When Cu<sub>2</sub>HgO<sub>4</sub> [No. 88] is calculated with Meep, on r2SCAN+U with the gap of HSE06, the wire-grid extinction ratio at 365 nm is 32.4 dB and the wire-grid transmittance at 365 nm is 63 %.
We ran Meep, on r2SCAN with the gap of HSE06 on NiSi<sub>3</sub>P<sub>4</sub> [No. 8] and found that its wire-grid extinction ratio at 365 nm is 37.2 dB and its wire-grid transmittance at 365 nm is 64 %.
We ran Meep, on PBEsol on sodium lanthanum aluminum silicide (NaLaAl4Si4) [P-3m1] (gap: HSE06, wavelength: 365, period: 100, width: 30, height: 150) and found that its wire-grid extinction ratio at 365 nm is 43.1 dB and its wire-grid transmittance at 365 nm is 63 %.
When Mo<sub>2</sub>AlSi<sub>3</sub> [No. 151] is calculated with Meep, on r2SCAN, the wire-grid extinction ratio at 365 nm is 48.1 dB and the wire-grid transmittance at 365 nm is 58 %.
We ran Meep, on r2SCAN on YTaB<sub>4</sub> [No. 55] and found that its wire-grid extinction ratio at 365 nm is 29.8 dB and its wire-grid transmittance at 365 nm is 65 %.
We ran Meep, on r2SCAN+U on Nb<sub>2</sub>VO<sub>3</sub> [No. 123] and found that its wire-grid extinction ratio at 365 nm is 20.8 dB and its wire-grid transmittance at 365 nm is 64 %.
When CaLa3ZnAl5Th4Si6O10 [R3m] is calculated with Meep, on r2SCAN, the wire-grid extinction ratio at 365 nm is 30.2 dB and the wire-grid transmittance at 365 nm is 65 %.
When HfZrRuPtSnTe [No. 25] is calculated with Meep, on r2SCAN with the gap of HSE06, the wire-grid extinction ratio at 365 nm is 53.0 dB and the wire-grid transmittance at 365 nm is 58 %.
When Hf2Ni2AlAs [I-42d] is calculated with Meep, on r2SCAN with the gap of HSE06, the wire-grid extinction ratio at 365 nm is 52.4 dB and the wire-grid transmittance at 365 nm is 59 %.
We ran Meep, on r2SCAN with the gap of HSE06 on NaLi<sub>11</sub>Ag<sub>6</sub>BiSb<sub>5</sub> [No. 25] and found that its wire-grid extinction ratio at 365 nm is 63.4 dB and its wire-grid transmittance at 365 nm is 57 %.
When ScMgRuSb [No. 216] is calculated with Meep, on r2SCAN with the gap of HSE06, the wire-grid extinction ratio at 365 nm is 49.7 dB and the wire-grid transmittance at 365 nm is 59 %.
When Li<sub>7</sub>Nb<sub>8</sub>O<sub>24</sub> [No. 1] is calculated with Meep, on r2SCAN with the gap of HSE06, the wire-grid extinction ratio at 365 nm is 1.3 dB and the wire-grid transmittance at 365 nm is 93 %.